Computed values

| formula | symmetry | case | method | remark | result |
|---|---|---|---|---|---|
| free-standing Hf0.5Zr0.5O2 slab (parent phase: polar orthorhombic Pca21, orientation: (100), cation layers: 6) | - | polar axis c, Hf and Zr in alternate planes, 1×2 cell, bare, doped with 1 Ce for Hf per 51 Å² cell, dopants in the middle layers | r2SCAN on r2SCAN+rVV10 geometries | not checked against measurements; its sign can depend on which middle layer the dopants took | doping-induced change in the vacuum-level step (face with the higher undoped vacuum level minus face with the lower) 0.05 eV |
| interstitial O near the interface of Al2O3 on cation-terminated In0.5Ga0.5As(001) | - | 0.7 Å into the In0.5Ga0.5As from interface 2, the lower cation-terminated (001) face of In0.5Ga0.5As against Al2O3, bonded to 1 As + 1 In at charge +2, bonded to 1 Al + 1 Ga + 1 In at charge -2 | r2SCAN | one site in one model; one charge is only metastable; includes a wider rearrangement of the stack; the defect moves or rebonds away from this site; not converged with the cell's size; a charge may be bound only by the small cell; its depth differs with its charge; the same calculation in HSE06 missed its lab check | (-1/-2) charge transition level above the VBM of In0.5Ga0.5As -0.15 eV |
| α-quartz SiO2(0001) with 9.7 geminal silanols per nm² after 6.3 OH per nm² were exchanged for Cl | - | one impact of a neutral 25 eV Ar atom, incident along the normal, aimed at a point 0.1 Å from the highest Si atom, on a line that passes 1.97 Å from Cl 2.7 Å above the top and 1.32 Å from H 1.7 Å above the top, slab at 0 K | r2SCAN molecular dynamics | the total energy wasn't well conserved; one trajectory, not a mean | energy of the most energetic Si recoil in the target 1.68 eV; energy of the most energetic O recoil in the target 3.18 eV; energy of the most energetic Cl recoil in the target 14.45 eV; energy of the most energetic H recoil in the target 0.34 eV |
| reactant complex of the gas-phase reaction Hf(N(CH3)2)4 + C6H5OH → Hf(OC6H5)(N(CH3)2)3 + HN(CH3)2 | - | singlet; second reactant: a molecular model of a phenolic hydroxyl; surface modeled: an oxidised carbon mask, or a resist | r2SCAN-D4//ωB97X-D3(BJ) | not checked against measurements | H_rel (298 K, separated reactants as zero) -44.0 kJ/mol |
| ligand-exchange pathway from Rh(CH2CHCH2)(CO)2 + GeH4 to RhH(CO)2 + GeH3CH2CHCH2 in the gas phase | - | - | ωB97X-D3(BJ) | - | entropy of reaction at 298 K and 1 bar 62.7 J/(mol K); zero-point vibrational energy contribution to the heat of reaction -2.2 kJ/mol |
| gas-phase AlH(CH3)2 + (CH3)2NNH2 ⟶ AlH(CH3N(CH3)NH)(CH3) + CH4 | - | - | transition-state theory with Eckart tunneling on PW6B95-D3(BJ)//ωB97X-D3(BJ) | the same calculation in ωB97M-V missed its lab check on rates | log10 of the high-pressure-limit rate constant (cm³ molecule⁻¹ s⁻¹) at 100 °C -17.1; log10 of the high-pressure-limit rate constant (cm³ molecule⁻¹ s⁻¹) at 200 °C -16.8; log10 of the high-pressure-limit rate constant (cm³ molecule⁻¹ s⁻¹) at 300 °C -16.6; log10 of the high-pressure-limit rate constant (cm³ molecule⁻¹ s⁻¹) at 400 °C -16.3 |
| amorphous phase of In-Ga-Zn-O with 1:4:1 cation stoichiometry | - | Ga atom (bonded to 4 O; 3.45 Å from the defect) at interstitial H (charge -1; as a hydroxyl; nearest metals Zn at 2.7 Å, In at 2.7 Å, In at 3.1 Å, Zn at 3.2 Å and Ga at 3.3 Å) | r2SCAN | not checked against measurements; a learned potential made the glass; metals trap two of the electrons, and in HSE06 such forms are almost never as stable as charge +1; without the cell's charged background, about 0.2 eV higher per unit of positive charge; with the core hole its sign may differ | initial-state contribution to the Ga 1s binding energy shift from the average over Ga atoms in the defect-free film 0.44 eV; initial-state Ga 1s core-level binding energy shift relative to the same atom in the defect-free structure 0.03 eV |
| amorphous MgSiO3 network | - | one Ne atom, at one cell's bottleneck, in a ring of 3 Mg, 3 Si and 6 O atoms, centred 1.6 Å from the nearest atom of the undisturbed glass, closest contact Ne to Mg 2.13 Å, at the transition state | r2SCAN+rVV10 | a learned potential made the glass | atoms-in-molecules (AIM) charge on neon -0.05 e; displacement of the most displaced atom of the amorphous host 0.62 Å; energy cost of deforming the glass 0.90 eV |
| ligand-exchange pathway from VCl4 + Si2H6 to VHCl3 + SiH3SiH2Cl in the gas phase | - | - | ωB97M-V//ωB97X-D3(BJ) | not checked against measurements | ΔH‡(298 K) relative to separated reactants on the doublet surface 100.3 kJ/mol |
| pristine Mo(110) | - | band of the bend of CH bonded to two C and two Mo (mixed with the bend of CH bonded to two C and Mo; C-C stretch of CH bonded to two C and Mo; the 4th highest in wavenumber of 7 such; 2 modes per cell) at the reacting site before the step C5H5* + H* → CpH (earlier: CpH dissociates at a bond to H), 1.1 nm² cell | r2SCAN+rVV10 | such values missed their lab check in r2SCAN+rVV10 | intensity-weighted mean harmonic frequency 1031 cm^-1 |
| Al-doped tetragonal (P42/nmc) ZrO2 with Al on 12.5% of cation sites and compensating vacancies on 3.12% of O sites | - | clamped to the polar phase's (001) plane at +2% biaxial strain, in its own lowest orientation, one quasi-random Zr28Al4O62 cell | HSE06 on r2SCAN+rVV10 geometries | not checked against measurements; the tetragonal cell is distorted, and is tetragonal only on average | computed energy gap (counting any defect levels) 5.37 eV |
| hydroxylated monoclinic ZrO2(-111) surface (4.5 bridging OH/nm²) | - | C atom (bonded to O and Ru; one of 3 alike) of intact adsorbed tricarbonyl(1,3-cyclohexadiene)ruthenium, coverage 0.75 per nm² | PBEsol ΔSCF on r2SCAN+rVV10 geometries | its lab check passed, but had no case like this | C 1s core ionization energy (relative to the vacuum level of the surface with no adsorbate, calibrated using one experimental peak) 292.42 eV |
| bare Pd(111) | - | I atom (bonded to 3 Pd of the surface; one of 2 alike) of reacted SiH2I2 (split into SiH (on Pd), H (on Pd) and 2 × I (on Pd)), coverage 0.95 per nm² | RPBE ΔSCF on r2SCAN+rVV10 geometries | its lab check passed, but had no case like this; other products may be lower | BE(I 3d5/2) relative to the Fermi edge with single-line experimental calibration 619.33 eV |
| sinoite (disilicon dinitride oxide) | - | Sb at the Si position, net spin 1 μB at charge -2 and 0 μB at charge -3, in a metastable form at charge -3 | r2SCAN | one charge is never the lowest (negative U); the same atoms are lower as another defect; such values missed their lab check | spectral width of the emission at T = 0 K (h⁺ capture, initial q = -3) 0.56 eV |
| Hf(NMe2)4 adsorbed on bare tetragonal W2N(001), of the β-Mo2N type | - | coverage 0.68 per nm², intact | vdW-DF2 | the same calculation in r2SCAN+rVV10 missed its lab check; the surface is metastable, as it has a lower form | ΔE_ads (negative means binding) -2.84 eV |
| 3C-gallium monophosphide | - | S at the P position next to O at the P position, charge +1, spin 1/2, about Cs symmetry, nucleus: P with 4 Ga at 2.36 Å, 5.98 Å from the atom with the most spin, mean of 2 alike | DD-PBE0 on HSE06 geometries | this charge is never the stable one; the isotropic part lacks core polarization | isotropic hfcc a(³¹P) 44.5 MHz; axial hyperfine parameter b of phosphorus-31 (with A∥ = a + 2b) 5.66 MHz |
| product complex for the gas-phase ligand-exchange reaction Nb(CH3)3Cl2 + Zn(C2H5)2 → Nb(C2H5)(CH3)2Cl2 + Zn(C2H5)(CH3) | - | singlet | r2SCAN-D4//ωB97X-D3(BJ) | not checked against measurements | H_rel (298 K, separated reactants as zero) -28.6 kJ/mol |
| ordered Hf0.5Zr0.5O2 | #7 | Sc at the Hf position next to La at the Hf position, polar orthorhombic phase, Hf and Zr in alternate (001) planes, charge -1, spin 1/2, about C1 symmetry, nucleus: Zr with 7 O at 2.03 to 2.30 Å, 3.96 Å from the atom with the most spin | PBEsol on HSE06 geometries | this charge is never the stable one; the isotropic part lacks core polarization | Zr-91 spin-dipolar hyperfine constant A_dip (A∥ = A_iso + 2A_dip) -5.99 MHz |
| clean 4H-SiC(11-20) after uptake of 3.7 HBr/nm² | - | reaction HBr(g) → HBr(surface, split or whole), 1.07 nm² cell | rev-vdW-DF2//r2SCAN+rVV10 | r2SCAN+rVV10 missed its lab check on metals | mean ΔE_rxn from zero up to this coverage -3.36 eV; incremental reaction energy, averaged from 0.9 per nm² up to this coverage -3.40 eV |
| the reactant complex of the gas-phase ligand exchange Ru(acac)2(CO)2 + Al(CH3)3 → Ru(acac)(CH3)(CO)2 + Al(acac)(CH3)2 | - | singlet; acac: acetylacetonate | ωB97M-V//ωB97X-D3(BJ) | not checked against measurements | H_rel (298 K, separated reactants as zero) -79.6 kJ/mol |
| hydroxylated α-Al2O3(0001) slab carrying 15.3 bridging OH groups per square nanometer of surface | - | C atom (bonded to 2 H and 2 C; one of 2 alike) of intact adsorbed Mg(EtCp)2, coverage 0.73 per nm² | HSE06 ΔSCF on r2SCAN+rVV10 geometries | not checked against measurements; partly dissociated, with a bond stretched by over 18% | core-level C 1s binding-energy shift (relative to C bonded to 2 H and 2 C in gaseous Mg(EtCp)2) -2.40 eV |
| polar orthorhombic (Pca21) ZrO2 with Lu on 6.25% of the cation sites and compensating vacancies on 1.56% of the O sites | - | (001) film at -2% biaxial strain, one quasi-random Zr30Lu2O63 cell, uniform polarization reversal through the tetragonal structure | LDA | the same calculation in r2SCAN+rVV10 missed its lab check; real films switch at far lower fields | ideal coercive field from the steepest point of the switching energy profile, forward 10.2 MV/cm; intrinsic coercive field from the maximum slope of the switching path, backward 9.9 MV/cm |
| the gas-phase oxidative addition Mo(CH2CHCHCH2)2 + Si2H6 → Mo(CH2CHCHCH2)2(SiH3)2 | - | - | transition-state theory with Eckart tunneling on ωB97M-V//ωB97X-D3(BJ) | this method missed its lab check on rates; needs a change of spin, so may be far slower; may be far slower at low pressure; a path in another spin may be far faster | log₁₀ k∞ at 100 °C (triplet PES, k∞ in cm³ molec⁻¹ s⁻¹) -19.2; log₁₀ k∞ at 200 °C (triplet PES, k∞ in cm³ molec⁻¹ s⁻¹) -18.3; log₁₀ k∞ at 300 °C (triplet PES, k∞ in cm³ molec⁻¹ s⁻¹) -17.7; log₁₀ k∞ at 400 °C (triplet PES, k∞ in cm³ molec⁻¹ s⁻¹) -17.2 |
| (0001) surface of GaN, three quarters of its topmost gallium atoms capped by NH2 and the remainder by NH3, after exchanging 8.6 NH2 per square nanometer for chlorine | - | removal of one surface atom as GaCl3(g), 1.05 nm² cell | r2SCAN+rVV10 | not checked against measurements; an upper bound; the polar slab has an unscreened field | removal energy at the easiest site found, with any ligands taken from the surface 4.91 eV |